Simulation summary

| compound | symmetry | method | result |
|---|---|---|---|
| Ca3Bi2Br6 | R-3m | HSE06 hybrid DFT | calculated energy band gap 1.11 eV |
| Au$_{2}$LaNaGe$_{2}$ | P-3m1, #164 | GGA-PBE | density 8.97 g/cm³; E$_{compound}$ − E$_{competing}$ phases 61 meV/atom; cohesive energy 3.68 eV per atom; total DOS at the Fermi energy 0.48 per eV per atom |
| Rb$_{2}$K$_{2}$O$_{3}$ | C2/m, #12 | GW (G0W0 from HSE06) | calculated energy band gap 4.09 eV |
| MgC2 | P42/mnm | r2SCAN meta-GGA | r2SCAN-calculated ε$_{inf}$ 3.91 |